Computed values

| Formula | Symmetry | Case | Theory | E_vac − E_VBM [eV] |
|---|---|---|---|---|
| orthorhombic AuHS | Aem2 | ultrathin sheet, 2-layer-thick film | rVV10 | 4.81 |
| tetragonal Zn2PAt(110) | I-42d | 6.3 Å thick film | DFT (PBEsol) | 5.80 |
| trigonal YAgS2(11-20) | P3m1 | 4.0 Å thick film | hybrid DFT (HSE06) | 6.19 |
| GaAlAsSb | Pmm2 | (010) surface, 14.6 Å film | WC | 4.61 |